A neutral Se vacancy (site 1 of 4) in NbW3S4Se4 (space group Pm) (24-atom cell) was studied in LDA (remark: doubtful), where its N(E) within ~0.4 eV of EF equals 0.285 states/eV per atom.
Within PBEsol, a neutral silicon vacancy (site 4 of 4) in HfTi3Si4 (space group Pm, #6) (supercell size: 32 atoms) is found to have a N(E) within ~0.4 eV of EF of 0.517 states/eV per atom.
Within LAK, Ta3Zr2NbSn2 (space group Pm, #6) is found to have a N(E) within ~0.4 eV of EF of 1.039 states/eV per atom.
Within PBEsol, RuCoNi2Si8 (space group R-3m, #166) is found to have a N(E) within ~0.4 eV of EF of 0.280 states/eV per atom.
Within PBE, a neutral niobium vacancy in SrBaNb2O6 (space group Fm-3m, #225) (supercell size: 30 atoms) is found to have a N(E) within ~0.4 eV of EF of 0.072 states/eV per atom.
Within r2SCAN, a zinc-on-platinum substitution (site 1 of 3) in tetragonal Pt3Al (space group P4/mbm, #127) (8.33% Zn doping) is found to have a N(E) within ~0.4 eV of EF of 0.353 states/eV per atom.
Within PBE, hafnium on a lattice site in alpha-Zr (space group P6_3/mmc, #194) (6.25% Hf doping) is found to have a N(E) within ~0.4 eV of EF of 1.112 states/eV per atom.
fluorite-type Al2Cu (space group Fm-3m) was studied in LDA, where its N(E) within ~0.4 eV of EF equals 0.274 states/eV per atom.
A boron-on-nitrogen substitution (next to 4 Nb and 2 Ta) in TaNbN2 (space group Imm2, #44) (25% B doping) was studied in PBE, where its N(E) within ~0.4 eV of EF equals 0.556 states/eV per atom.
Within r2SCAN+SOC, LaIr3Ge2 (space group P6/mmm, #191) is found to have a N(E) within ~0.4 eV of EF of 0.324 states/eV per atom.
Within PBEsol, a gallium-on-silicon substitution (9-fold site) in HfReSi (space group P-62m, #189) (11.1% Ga doping) is found to have a N(E) within ~0.4 eV of EF of 0.369 states/eV per atom.
Within LDA, a neutral molybdenum vacancy in PtMoSe3Te (space group P3m1, #156) (supercell size: 24 atoms) is found to have a N(E) within ~0.4 eV of EF of 0.721 states/eV per atom.